Computed values

As measured, Ni2Si (Pnma) has a work function of 4.9 eV. A (010) slab of dinickel silicide (Ni2Si) (space group #59) (5.6 Å thick) was studied in DFT-HSE06, where its E_vac − EF equals 4.91 eV.
the (0001) Ga2Pt2Rh surface (space group #164) (10.4 Å thick) was studied in r2SCAN+SOC, where its E_vac − EF equals 4.90 eV.
The (001) surface of Ti2Rh3 (space group I4/mmm) (22.4 Å film) was studied in HSE12, where its E_vac − EF equals 4.14 eV.
the (110) FeWV2 surface (space group #225) (10.4 Å thick) was studied in DFT (LDA), where its E_vac − EF equals 5.05 eV.
The (100) surface of Au4Cu4In (space group I4/m) (8.0 Å film) was studied in DFT-r2SCAN, where its E_vac − EF equals 4.48 eV.
The (110) surface of La2InGa (space group Fm-3m) (13.5 Å film) was studied in rev-vdW-DF2, where its E_vac − EF equals 3.33 eV.
Within DFT-r2SCAN, the (010) surface of TiMo (space group Pmmn) (7.9 Å film) is found to have an E_vac − EF of 3.46 eV.
Within DFT-r2SCAN, the (0001) Ag3Sc2Mg2 surface (space group #166) (14.2 Å thick) is found to have an E_vac − EF of 3.71 eV.